Simulation summary

With r²SCAN, with HSE06's ε∞, we obtain for Gd3AsO7 [Pnma] a top of the phonon spectrum at Γ with the LO–TO correction applied of 728 cm^-1 and a spectral width with ε′ < 0 between 770 and 1250 cm⁻¹ of 0 cm^-1.

With r²SCAN+U+rVV10, with HSE06's ε∞, we obtain for wolframite-type MnMoO4 [P2/c] a top of the phonon spectrum at Γ with the LO–TO correction applied of 872 cm^-1 and a zero-frequency birefringence of 1.123.